First-principles data

Q: What does r2SCAN molecular dynamics give for the recoil ejection of W from the surface of W(110)(2×1)-O at half-monolayer coverage, threefold-hollow sites (0 K, 1.13 nm² cell, one trajectory: W kicked outward along the normal with 11.22 eV, 10 W-W and 1 W-O bonds to the surface, 1.20 Å below the topmost atom)?
A: The mag. moment on the W (atomic spheres, 162.68 fs) is 4.31 μ_B, the mag. moment on the W (atomic spheres, 210.68 fs) is 4.45 μ_B and the mag. moment on the W (atomic spheres, 270.68 fs) is 4.50 μ_B.